DFT results

Calculations on the reaction O-AlEt2* + H2O + H2O → O-AlEt(OH)* + C2H6 + H2O (co-reactant's ligand exchange; following O-H* + AlEt3 → O-AlEt2* + C2H6; the grafted Al is bonded to one O and one OH of the surface) on alpha-cristobalite SiO2 (101) surface, single silanol coverage 4.9 /nm² (1.63 nm² cell) with HSE06-D3(BJ)//r2SCAN+rVV10 (remark: r2SCAN+rVV10 missed its lab check on barriers) yield an activation energy with respect to the adsorbed reactant of 0.75 eV, an apparent barrier referenced to separated reactants of -0.77 eV, a reverse reaction barrier relative to the adsorbed product state of 2.30 eV and an overall activation energy, largest rise from any state to a later one, with desorption included of 1.22 eV.